crystal & system & method & remark & Bader charge on the reacting Co atom in the transition state [e] & Bader charge on the reacting C atom in the transition state [e] & Bader charge on the reacting H atom in the transition state [e] \\
\hline
bare Co(0001) surface & reaction CoCp2 → C10H9Co* + H* (by C-H scission; CoCp2 = bis(cyclopentadienyl)cobalt) at a full inhibitor layer of (dimethylamino)trimethylsilane (bound by SiMe3(NMe2) → SiC5H14N* + ½ H2; 2.0 per nm²), 1.47 nm² periodic slab model & r²SCAN+rVV10 & the inhibitors move aside, over an unknown barrier & 0.06 & -0.20 & -0.07 \\